First-principles data

rigid-ion Morse (force field) predicts that cubic calcium stannate (remark: without LO-TO splitting) has an ω_max(Γ) of 780 cm-1.

HSE06 gives ilmenite-type ZnSnO3 (R-3) (+1.2% uniaxial strain along [0001]) (remark: without LO-TO splitting) an ω_max(Γ) of 642 cm-1.